When an O atom (of a hydroxyl; neighbours Ga at 1.89 Å (which has 4 O), In at 2.25 Å (6 O); H at 0.987 Å; 0.99 Å from the defect) at interstitial H (charge -1; as a hydroxyl; nearest metals Ga at 2.5 Å, Ga at 2.7 Å, In at 2.8 Å, Ga at 3.2 Å and Zn at 3.2 Å) in InGaZnO4 with an amorphous structure is calculated with LAK on r2SCAN geometries (remark: such values missed their lab check; a learned potential made the glass; it may ionize in a larger cell; metals trap two of the electrons, and in HSE06 such forms are almost never as stable as charge +1; includes a lasting rearrangement of the glass), the ¹⁷O quadrupole coupling C_Q (eQV_zz/h) is 5.43 MHz and the electric-field-gradient (EFG) asymmetry η is 0.86.
We ran HSE06 ΔSCF on r2SCAN+rVV10 geometries on a surface Al atom (bonded to 3 N, and to F of the adsorbate; 2.0 Å below the adsorbate-free surface's top heavy atom) beside reacted F2 (split into HF (with H from the slab, with no bond to the surface) and F (on Al)) on AlN(0001) with its top Al layer fully capped by NH2 and NH3 in a 3:1 ratio (coverage 1.00 per nm²) (remark: its lab check passed, but had no case like this; the slab has an unscreened polarization field; the slab's own field lowers the top's lines by roughly 0.55 eV against the substrate's; other products may be lower) and found that its ΔEB(Al 2p3/2) relative to the substrate line is 0.15 eV.
When the adsorbed product of the step O-Si(nPr)(OMe)2* + H2O → O-Si(nPr)(OH)(OMe)* + MeOH (earlier: Si(nPr)(OMe)3 binds at O-H and loses OMe as MeOH) on amorphous SiO2 with 4.1 OH per nm² (coverage 0.69 per nm²) is calculated with r2SCAN on r2SCAN+rVV10 geometries (remark: one small patch, and a learned potential made the glass; the surface is metastable, as it has a lower form; the product may have lower forms), the E_vac(with adsorbate) − E_vac(without adsorbate) is -0.04 eV.
When a metal with a share of the trapped electrons at interstitial H (charge -1; with two electrons trapped on metals) in a-In–Ga–Zn–O with cation ratio In:Ga:Zn = 3:1:2 is calculated with LAK on r2SCAN geometries (remark: such values missed their lab check, which had only other elements; a learned potential made the glass; most sites may ionize in a larger cell; some sites aren't minima in HSE06; some sites include a lasting rearrangement of the glass; most sites are probably less stable than at charge +1), the average magnitude of C_Q = e²qQ/h for ¹¹⁵In over the 6 sites with In–O coordination number 5 is 166 MHz.
We ran DD-RSH-CAM on a substitutional Ge impurity at the Al site (Ge_Al) in Y3Al5O12 garnet (on the 24d site with 4 O neighbours at a mean 1.77 Å) and found that its nearest-neighbour Ge–O distance, charge state +1 is 1.75 angstrom, its Ge off-site displacement, q = +1 is 0.00 angstrom, its nearest-neighbour Ge–O distance, charge state -1 is 1.91 angstrom and its Ge off-site displacement, q = -1 is 0.28 angstrom.
When C–N bond scission of adsorbed CN to C* and N* on W(110) is calculated with optB88-vdW//rev-vdW-DF2 (remark: the same calculation in rev-vdW-DF2 missed its lab check), the activation energy (Ea) relative to the adsorbed reactant state is 1.48 eV.
We ran HSE06-D3(BJ)//r2SCAN+rVV10 on the etch step Cl2(g) → Cl (held as an anion, near the surface but with no covalent bond to it) + Cl (on the site's own Si and its neighbour Ge), with the surface's Si-Ge (the named bond) parted (the first reaction of Cl2 near the Si-Ge dimer bond of (*Ge)2(*GeCl)SiCl; Ge in place of three of the site's Si neighbours) on Si(100)-(2×1), with one Cl on each dimer atom (1.18 nm² cell) (remark: r2SCAN+rVV10 missed its lab check on barriers; another bond may react more easily) and found that its activation energy Ea, referenced to the adsorbed state is 0.75 eV, its ETS relative to the separated reactants is 0.54 eV, its reverse activation energy is 0.47 eV and its overall energy barrier (largest energy rise from any state to any later state) is 0.75 eV.
We ran ωB97M-V//ωB97X-D3(BJ) on gaseous ReCl⁻ (anion of: rhenium monochloride) and found that its ground-state 2S + 1 value is 6.